Task: estimate the r2SCAN result for PmPd2Pb in #225 (remark: 4f moments left out).
Answer: net magnetization 0.00 μB per atom

Task: estimate the r2SCAN result for Mg2Sc3AlS8 in #166.
Answer: net magnetization 0.00 μB per atom